Task: estimate the hybrid DFT (HSE06) result for NiP [Pbca] (r2SCAN-relaxed structure, a < c < b).
Answer: resistivity–mean free path product for transport along a, constant-λ approximation 33.2 ×10⁻¹⁶ Ω m², ρ₀λ product along b (constant mean free path approximation) 26.9 ×10⁻¹⁶ Ω m², ρ₀λ product along c (constant mean free path approximation) 39.3 ×10⁻¹⁶ Ω m² and ρλ product (constant mean free path, from the direction-averaged conductivity) 32.3 ×10⁻¹⁶ Ω m²

Q: What does DFT-PBEsol give for Lu3Ir2Ge3 [Cmcm] (r2SCAN structure, axes a < b < c)?
A: The resistivity–mean free path product for transport along a, constant-λ approximation is 16.7 ×10⁻¹⁶ Ω m², the ρ₀λ product along b (constant mean free path approximation) is 32.7 ×10⁻¹⁶ Ω m², the ρ₀λ product along c (constant mean free path approximation) is 29.0 ×10⁻¹⁶ Ω m² and the ρλ product (constant mean free path, from the direction-averaged conductivity) is 24.0 ×10⁻¹⁶ Ω m².

Task: estimate the LAK result for Ti2Cd [I4/mmm] (geometry optimized at the r²SCAN level).
Answer: resistivity–mean free path product for transport along a, constant-λ approximation 18.1 ×10⁻¹⁶ Ω m², ρ₀λ product along c (constant mean free path approximation) 33.4 ×10⁻¹⁶ Ω m² and ρλ product (constant mean free path, from the direction-averaged conductivity) 21.3 ×10⁻¹⁶ Ω m²

Q: What does DFT-PBEsol give for RhBi3 [Pnma] (r²SCAN geometry, b < a < c setting) (remark: without dispersion, so weakly bound layers or chains may lie too far apart)?
A: The resistivity–mean free path product for transport along a, constant-λ approximation is 30.2 ×10⁻¹⁶ Ω m², the ρ₀λ product along b (constant mean free path approximation) is 15.0 ×10⁻¹⁶ Ω m², the ρ₀λ product along c (constant mean free path approximation) is 28.8 ×10⁻¹⁶ Ω m² and the ρλ product (constant mean free path, from the direction-averaged conductivity) is 22.3 ×10⁻¹⁶ Ω m².

Q: What does DFT-PBEsol give for Heusler Ni2ScAl (remark: not checked against measurements)?
A: The resistivity–mean free path product, constant-λ approximation is 8.87 ×10⁻¹⁶ Ω m².

Q: What does DFT (r2SCAN) give for RbAgF3 [I4/mcm] (geometry optimized at the r²SCAN level)?
A: The resistivity–mean free path product for transport along a, constant-λ approximation is 43.1 ×10⁻¹⁶ Ω m², the ρ₀λ product along c (constant mean free path approximation) is 22.8 ×10⁻¹⁶ Ω m² and the ρλ product (constant mean free path, from the direction-averaged conductivity) is 33.2 ×10⁻¹⁶ Ω m².

Task: estimate the r²SCAN + SOC result for Y5Ge3C [P6_3/mcm] (geometry optimized at the r²SCAN level).
Answer: resistivity–mean free path product for transport along a, constant-λ approximation 72.8 ×10⁻¹⁶ Ω m², ρ₀λ product along c (constant mean free path approximation) 14.8 ×10⁻¹⁶ Ω m² and ρλ product (constant mean free path, from the direction-averaged conductivity) 31.6 ×10⁻¹⁶ Ω m²

Q: What does DFT (r2SCAN) give for rock-salt SnAs [Fm-3m] (remark: not checked against measurements; the phonons aren't converged)?
A: The resistivity–mean free path product, constant-λ approximation is 9.63 ×10⁻¹⁶ Ω m².